With r²SCAN, we obtain for monetite (dicalcium phosphate) [P1] an elastic constant (C24) of -8.3 GPa, an elastic constant (C25) of 2.9 GPa, an elastic constant (C26) of -7.3 GPa, an elastic constant (C34) of -1.5 GPa, an elastic constant (C35) of -1.4 GPa and an elastic constant (C36) of 0.3 GPa. With r²SCAN, we obtain for Ta<sub>6</sub>Nb [R-3] an elastic constant (C11) of 283 GPa, an elastic constant (C12) of 158 GPa, an elastic constant (C13) of 153 GPa, an elastic constant (C33) of 292 GPa, an elastic constant (C44) of 58.6 GPa and an elastic constant (C14) of 2.5 GPa. With r²SCAN, we obtain for Zr<sub>3</sub>GeC [Cmcm] an elastic constant (C11) of 255 GPa, an elastic constant (C12) of 117 GPa, an elastic constant (C13) of 100 GPa, an elastic constant (C22) of 209 GPa, an elastic constant (C23) of 91.3 GPa and an elastic constant (C33) of 310 GPa. Calculations on Y<sub>3</sub>Ag<sub>5</sub>Al<sub>6</sub> [Immm] with r²SCAN yield an elastic constant (C11) of 167 GPa, an elastic constant (C12) of 76.1 GPa, an elastic constant (C13) of 44.5 GPa, an elastic constant (C22) of 119 GPa, an elastic constant (C23) of 65.3 GPa and an elastic constant (C33) of 157 GPa. Calculations on popovite (Cu<sub>5</sub>O<sub>2</sub>(AsO<sub>4</sub>)<sub>2</sub>) with r²SCAN yield an elastic constant (C24) of -20.1 GPa, an elastic constant (C25) of -18.4 GPa, an elastic constant (C26) of -7.6 GPa, an elastic constant (C34) of -10.9 GPa, an elastic constant (C35) of -47.2 GPa and an elastic constant (C36) of -4.0 GPa. With r²SCAN, we obtain for MnAl<sub>2</sub>Se<sub>2</sub>S<sub>2</sub> [C2] an elastic constant (C46) of -0.3 GPa. Calculations on Ca<sub>4</sub>Zn<sub>3</sub>Ge [R-3m] with r²SCAN yield an elastic constant (C11) of 80.4 GPa, an elastic constant (C12) of 25.9 GPa, an elastic constant (C13) of 15.3 GPa, an elastic constant (C33) of 86.8 GPa, an elastic constant (C44) of 20.8 GPa and an elastic constant (C14) of -10.8 GPa. Calculations on chalcopyrite zinc tin phosphide [I-42d] with r²SCAN yield an elastic constant (C11) of 112 GPa, an elastic constant (C12) of 54.0 GPa, an elastic constant (C13) of 54.1 GPa, an elastic constant (C33) of 114 GPa, an elastic constant (C44) of 57.1 GPa and an elastic constant (C66) of 56.8 GPa. With r²SCAN, we obtain for Y<sub>8</sub>PtGa<sub>2</sub> [C2/m] an elastic constant (C46) of 5.5 GPa. Calculations on β-molybdenum monoboride with r²SCAN yield an elastic constant (C44) of 214 GPa, an elastic constant (C55) of 249 GPa and an elastic constant (C66) of 224 GPa. With r²SCAN, we obtain for Bi<sub>5</sub>Cu<sub>4</sub>S<sub>10</sub> [C2/m] an elastic constant (C46) of -1.0 GPa. Calculations on Nb2RhPt [I4/mmm] with r²SCAN yield an elastic constant (C11) of 308 GPa, an elastic constant (C12) of 244 GPa, an elastic constant (C13) of 166 GPa, an elastic constant (C33) of 429 GPa, an elastic constant (C44) of 134 GPa and an elastic constant (C66) of 155 GPa. With r²SCAN, we obtain for SnGe2O4 [P42/mbc] an elastic constant (C11) of 84.7 GPa, an elastic constant (C12) of 74.5 GPa, an elastic constant (C13) of 43.6 GPa, an elastic constant (C33) of 190 GPa, an elastic constant (C44) of 34.7 GPa and an elastic constant (C66) of 62.3 GPa. Calculations on La2In3Sn3 [Pmmm] with r²SCAN yield an elastic constant (C11) of 82.6 GPa, an elastic constant (C12) of 42.8 GPa, an elastic constant (C13) of 46.5 GPa, an elastic constant (C22) of 86.0 GPa, an elastic constant (C23) of 41.5 GPa and an elastic constant (C33) of 84.0 GPa. Calculations on V<sub>2</sub>WMo<sub>2</sub> [C2/m] with r²SCAN yield an elastic constant (C11) of 343 GPa, an elastic constant (C12) of 218 GPa, an elastic constant (C13) of 183 GPa, an elastic constant (C22) of 376 GPa, an elastic constant (C23) of 163 GPa and an elastic constant (C33) of 415 GPa. With r²SCAN, we obtain for In<sub>2</sub>AlCrSe<sub>6</sub> [C2/c] an elastic constant (C44) of 38.4 GPa, an elastic constant (C55) of 25.5 GPa, an elastic constant (C66) of 17.1 GPa, an elastic constant (C15) of 1.6 GPa, an elastic constant (C25) of 11.3 GPa and an elastic constant (C35) of -10.5 GPa. Calculations on NaTmS<sub>2</sub> [R-3m] with r²SCAN yield an elastic constant (C11) of 122 GPa, an elastic constant (C12) of 29.9 GPa, an elastic constant (C13) of 25.2 GPa, an elastic constant (C33) of 76.8 GPa, an elastic constant (C44) of 29.4 GPa and an elastic constant (C14) of 5.4 GPa. Calculations on Cs<sub>2</sub>SiTe<sub>2</sub>S [C2/m] with r2SCAN+rVV10 yield an elastic constant (C11) of 21.6 GPa, an elastic constant (C12) of -0.2 GPa, an elastic constant (C13) of 8.4 GPa, an elastic constant (C22) of 35.5 GPa, an elastic constant (C23) of 2.2 GPa and an elastic constant (C33) of 29.2 GPa. Calculations on C<sub>7</sub>H<sub>5</sub>CdN<sub>3</sub>S<sub>2</sub> [P2<sub>1</sub>/c] with r2SCAN+rVV10 yield an elastic constant (C46) of 1.0 GPa. Calculations on CsSn<sub>2</sub>Cl<sub>5</sub> [I4/mcm] with r2SCAN+rVV10 yield an elastic constant (C11) of 30.0 GPa, an elastic constant (C12) of 13.9 GPa, an elastic constant (C13) of 9.9 GPa, an elastic constant (C33) of 19.9 GPa, an elastic constant (C44) of 11.3 GPa and an elastic constant (C66) of 13.7 GPa. Calculations on Sc<sub>3</sub>Mg<sub>2</sub>Ga<sub>4</sub> [C2/m] with r²SCAN yield an elastic constant (C46) of 3.2 GPa. Calculations on C<sub>16</sub>H<sub>11</sub>Cl<sub>4</sub>CsO<sub>6</sub> [P-1] with r2SCAN+rVV10 yield an elastic constant (C11) of 22.3 GPa, an elastic constant (C12) of 10.2 GPa, an elastic constant (C13) of 10.2 GPa, an elastic constant (C22) of 25.2 GPa, an elastic constant (C23) of 9.2 GPa and an elastic constant (C33) of 14.6 GPa. Calculations on pyrochlore bismuth platinate with r²SCAN yield an elastic constant (C11) of 292 GPa, an elastic constant (C12) of 153 GPa and an elastic constant (C44) of 92.9 GPa. With r²SCAN, we obtain for YSc<sub>5</sub> [P-62m] an elastic constant (C11) of 99.2 GPa, an elastic constant (C12) of 40.8 GPa, an elastic constant (C13) of 21.0 GPa, an elastic constant (C33) of 116 GPa and an elastic constant (C44) of 32.8 GPa.